crystal	case	theory	remark	result
bare Mo(110) slab	dimethylbis(methylcyclopentadienyl)hafnium adsorbed, 1.12 nm² periodic slab, gas held at 10 Pa	transition-state theory on r2SCAN+rVV10	the adsorbed molecule has a nearly broken bond	common logarithm of the fraction of sites occupied by the intact molecule at equilibrium at 250 °C, disregarding reactions 0.0
TiN(100) (clean surface)	reaction [C6H5N]H* + ZnEt2 → [C6H5N]ZnEt* + C2H6 (ZnEt2 = diethylzinc) at a full inhibitor layer of aniline (bound by aniline → C6H6N* + ½ H2; 4.5 per nm²), less one molecule per cell,, 1.78 nm² periodic slab, gas held at 10 Pa	transition-state theory on rev-vdW-DF2//r2SCAN+rVV10	not checked against measurements; with estimated vibrations	log10 of the reactive sticking coefficient at 250 °C -13.8
bare Pt(111) slab	reaction HfCl4 → HfCl3* + Cl* at a full inhibitor layer of butanethiol (bound by BuSH → C4H9S* + ½ H2; 5.4 per nm²), less one molecule per cell,, 1.67 nm² periodic slab, gas held at 10 Pa	transition-state theory on rev-vdW-DF2//r2SCAN+rVV10	not checked against measurements; from a constrained structure, not a true saddle; the inhibitors move aside, over an unknown barrier; the top may be a constrained point on the way into the layer; with estimated vibrations	log10(k/s⁻¹) from the adsorbed state at 250 °C 12.8; log10(k_rev/s⁻¹) at 250 °C 10.1; log10 of the site-normalized forward reaction rate in s⁻¹ at 250 °C, treating the reaction as irreversible 2.7
native oxide of molybdenum, modeled as amorphous MoO3 with 4.1 OH per nm²	reaction [C4H12NSi]* + Ru(tmm)(CO)3 → [C4H12NSi]Ru(tmm)(CO)2* + CO (Ru(tmm)(CO)3 = tricarbonyl(trimethylenemethane)ruthenium) at a full inhibitor layer of bis(dimethylamino)dimethylsilane (bound by SiMe2(NMe2)2 + H* → SiC4H12N* + C2H7N; 2.0 per nm²), less one molecule per cell,, supercell area of 1.46 nm²	rev-vdW-DF2//r2SCAN+rVV10	not checked against measurements; from a constrained structure, not a true saddle; its electronic state is in doubt; one patch of a glass that a learned potential made	transition-state energy relative to the separated reactants 1.13 eV; activation barrier relative to the adsorbed state 1.90 eV
(2×1)-reconstructed Si0.5Ge0.5(100) with each dimer atom capped by one H	reaction Si-H* + HfCp(NMe2)3 → Si-Hf(C5H5)(NMe2)2* + HNMe2 (HfCp(NMe2)3 = (cyclopentadienyl)tris(dimethylamido)hafnium), supercell area of 1.22 nm²	optB88-vdW//r2SCAN+rVV10	not checked against measurements; one random arrangement of the alloy	ΔE_rxn (separated reactants → adsorbed products) -0.73 eV; energy of the separated products relative to the separated reactants -0.26 eV; product desorption energy 0.47 eV
amorphous HfO2 with 6.7 OH/nm²	reaction OctPO3H2* → OctPO3H2 at a full inhibitor layer of octylphosphonic acid (bound by OctPO3H2 + OH* → PC8H17O3* + H* + H2O; 5.0 per nm²), supercell area of 1.19 nm²	optB88-vdW//r2SCAN+rVV10	r2SCAN+rVV10 missed its lab check on layers' densities and losses; from a constrained structure, not a true saddle; one patch of a glass that a learned potential made	activation energy 0.29 eV
4H-SiC(0001), with one H on each top Si atom	reaction Si-H* + Ru(dmbd)(CO)3 → Si-Ru(CO)3(dmbd·H)* (Ru(dmbd)(CO)3 = tricarbonyl(2,3-dimethylbutadiene)ruthenium), 0.98 nm² cell, gas at 10 Pa	transition-state theory on optB88-vdW//r2SCAN+rVV10	r2SCAN+rVV10 missed its lab check on sticking probabilities; on the hexagonally stacked one of this polytype's two terraces; with estimated vibrations	log10(k/s⁻¹) from the adsorbed state at 250 °C -7.7
hydroxylated hexagonal La2O3(0001) slab with a surface OH concentration of 10.0 nm⁻²	reaction HfCl4 → HfCl3* + Cl* at a full inhibitor layer of aniline (bound by aniline + OH* → C6H6N* + H2O; 3.3 per nm²), less one molecule per cell,, 1.20 nm² periodic slab, gas held at 10 Pa	transition-state theory on optB88-vdW//r2SCAN+rVV10	not checked against measurements; from a constrained structure, not a true saddle; the inhibitors move aside, over an unknown barrier; the slab has a lower form; the surface has many forms, and lower ones may exist; with estimated vibrations	log10(k/s⁻¹) from the adsorbed state at 250 °C 8.0
bare W(110) slab	reaction HfCl4 → HfCl3* + Cl* at a full inhibitor layer of (3-aminopropyl)triethoxysilane (bound by APTES → SiC7H18NO2* + C2H5O*; 1.3 per nm²), less one molecule per cell,, 1.48 nm² periodic slab, gas held at 10 Pa	transition-state theory on r2SCAN+rVV10	not checked against measurements; with estimated vibrations	Arrhenius activation energy at 250 °C, relative to the adsorbed state 0.21 eV; log10 of the first-order pre-exponential factor for reaction of the adsorbed species in s⁻¹ at 250 °C 13.1; log10(k/s⁻¹) from the adsorbed state at 250 °C 11.1; log10(k_rev/s⁻¹) at 250 °C 11.7; log10 of the site-normalized forward reaction rate in s⁻¹ at 250 °C, treating the reaction as irreversible 4.1
bare Ru(0001) slab	reaction C8H18O3P* + H2O → OctPO3H2 + OH* at a full inhibitor layer of octylphosphonic acid (bound by OctPO3H2 → PC8H18O3* + ½ H2; 5.7 per nm²), supercell area of 1.57 nm²	r2SCAN+rVV10	this method missed its lab check on layers' densities and losses; a higher saddle may lie on the way; other bonds change too	transition-state energy relative to the separated reactants 2.69 eV
bare Co(0001)	dicarbonyl(cyclopentadienyl)cobalt adsorbed on a full inhibitor layer of acetylacetone (enol) (bound by Hacac → C5H7O2* + ½ H2; 2.7 per nm²), less one molecule per cell,, 1.47 nm² cell	transition-state theory on optB88-vdW//r2SCAN+rVV10	not checked against measurements; with estimated vibrations	Arrhenius activation energy for molecular desorption (250 °C) 2.12 eV; log10 k_des (k_des in s⁻¹) for desorption of the intact molecule at 150 °C -6.6; log10 k_des (k_des in s⁻¹) for desorption of the intact molecule at 250 °C -1.8; log10 k_des (k_des in s⁻¹) for desorption of the intact molecule at 350 °C 1.5
amorphous Al2O3 with 7.2 OH/nm²	reaction GaCl3 → GaCl2* + Cl* at a full inhibitor layer of aniline (bound by aniline + OH* → C6H6N* + H2O; 4.5 per nm²), supercell area of 1.11 nm²	r2SCAN+rVV10	one patch of a glass that a learned potential made; the slab has a lower form	d(Ga–O) of the reacting pair at the TS 2.35 angstrom; d(Cl–Al) of the reacting pair at the TS 2.98 angstrom; d(Ga–Cl) of the reacting pair at the TS 2.21 angstrom; d(O–Al) of the reacting pair at the TS 1.78 angstrom
amorphous Si3N4 with 4.3 NH2 and 4.3 NH per nm², carrying the product of N-H* + MoO2(acac)2 → N-MoO2(acac)* + Hacac	reaction MoO2(acac)* + H2 → MoHO(OH)(acac)*, supercell area of 2.33 nm²	rev-vdW-DF2//r2SCAN+rVV10	not checked against measurements; its edge-sharing tetrahedra may be unusually reactive; one patch of a glass that a learned potential made; the precursor's own reaction is doubtful; the reference surface relaxed to a lower form; the slab has a lower form	activation barrier relative to the adsorbed state 1.44 eV; transition-state energy relative to the separated reactants 1.38 eV; ΔE_rxn (separated reactants → adsorbed products) 0.51 eV
bare Cu(111) slab	reaction Ta(NtBu)(NMe2)3 → Ta(NtBu)(NMe2)2* + NMe2* (Ta(NtBu)(NMe2)3 = (tert-butylimido)tris(dimethylamido)tantalum) at a full inhibitor layer of aniline (bound by aniline → C6H6N* + ½ H2; 5.4 per nm²), less one molecule per cell,, supercell area of 1.48 nm²	optB88-vdW//r2SCAN+rVV10	not checked against measurements; a surface atom is drawn up, over an unknown barrier; from a constrained structure, not a true saddle; the inhibitors move aside, over an unknown barrier	transition-state energy relative to the separated reactants 2.00 eV; activation barrier relative to the adsorbed state 2.92 eV; ΔE‡ shift of the TS level by the inhibitor (inhibited − uninhibited, best site on each) 2.96 eV
Si(100)-(2×1) surface with one OH and one H per dimer and all OH groups aligned on one side of the row	MoCl5 adsorbed on a full inhibitor layer of (dimethylamino)trimethylsilane (bound by SiMe3(NMe2) + H* → SiC3H9* + C2H7N; 3.4 per nm²), 1.18 nm² periodic slab, gas held at 10 Pa	transition-state theory on rev-vdW-DF2//r2SCAN+rVV10	not checked against measurements; with estimated vibrations	common logarithm of the fraction of sites occupied by the intact molecule at equilibrium at 400 °C, disregarding reactions -9.0
amorphous SiO2 with 4.1 OH per nm²	reaction O-H* + Ru(EtCp)(NC4H4) → O-Ru(EtCp)* + pyrrole (Ru(EtCp)(NC4H4) = (ethylcyclopentadienyl)(pyrrolyl)ruthenium) at a full inhibitor layer of (dimethylamino)trimethylsilane (bound by SiMe3(NMe2) + H* → SiC3H9* + C2H7N; 2.8 per nm²), 1.45 nm² cell	r2SCAN+rVV10	one patch of a glass that a learned potential made; the slab has a lower form	TS Ru–C distance (reacting, longest of 4) 2.19 angstrom
model Ru native oxide: disordered RuO2 overlayer on Ru(0001), 3.8 OH per nm²	reaction [C4H9S]* + Ru(EtCp)2 → EtCp* + [C4H9S]Ru(EtCp) (Ru(EtCp)2 = bis(ethylcyclopentadienyl)ruthenium) at a full inhibitor layer of butanethiol (bound by BuSH + OH* → C4H9S* + H2O; 3.8 per nm²), less one molecule per cell,, 1.57 nm² periodic slab, gas held at 10 Pa	transition-state theory on rev-vdW-DF2//r2SCAN+rVV10	not checked against measurements; from a constrained structure, not a true saddle; its electronic state is in doubt; one patch of a glass that a learned potential made; the reference layer relaxed to a lower form; with estimated vibrations	common logarithm of the net per-site reaction rate in s⁻¹ at 150 °C, competition from other reactions ignored -32.8; common logarithm of the net per-site reaction rate in s⁻¹ at 250 °C, competition from other reactions ignored -25.7; common logarithm of the net per-site reaction rate in s⁻¹ at 350 °C, competition from other reactions ignored -20.9
hydroxylated monoclinic ZrO2(-111), with 4.5 bridging OH per nm², carrying the product of O-H* + MoO2(acac)2 → O-MoO2(acac)* + Hacac	reaction MoO2(acac)* + H2 → (MoO2(acac)·H2)* (with its H-H bond parted), 1.33 nm² cell	r2SCAN+rVV10	not checked against measurements; its electronic state is in doubt	ΔE_rxn (separated reactants → adsorbed products) 0.01 eV
wurtzite-structure (B4) CoO(0001) with 5.7 bridging OH per nm², standing in for the native oxide of cobalt	tricarbonyl(trimethylenemethane)ruthenium adsorbed on a full inhibitor layer of ethanol (bound by EtOH + OH* → C2H5O* + H2O; 5.7 per nm²), less one molecule per cell,, supercell area of 1.40 nm²	r2SCAN+rVV10	-	closest O···H contact, O of the molecule to H of an inhibitor 2.61 angstrom; z-position of the precursor Ru relative to the top heavy atom of the undisturbed layer 3.0 angstrom; q_Bader of the adsorbed molecule -0.02 e
AlN(0001), with NH2 on three in four of the top Al atoms and NH3 on the rest, carrying the product of Mo(cht)(CO)3 → Mo(cht)(CO)2* + CO	reaction Mo(cht)(CO)2* + H2 → MoH(CO)2(cht·H)* (and then MoC9H10O2 leaves to the gas), supercell area of 1.00 nm²	rev-vdW-DF2//r2SCAN+rVV10	not checked against measurements; the polar slab has an unscreened field	activation barrier relative to the adsorbed state 1.55 eV; transition-state energy relative to the separated reactants 1.45 eV; ΔE_rxn (separated reactants → adsorbed products) 0.16 eV; energy of the separated products relative to the separated reactants 0.72 eV; product desorption energy 0.57 eV